DFT results

Crystal	Space group	System	Theory	Electronic density of states near the Fermi level (within about 0.4 eV) [states/eV per atom]
monoclinic Ti₄NbMo₃Fe₄	P2/m, #10	at 8 GPa	r²SCAN-L	1.022
Sn5HgSe6	C2/m	-	vdW-DF-cx	0.243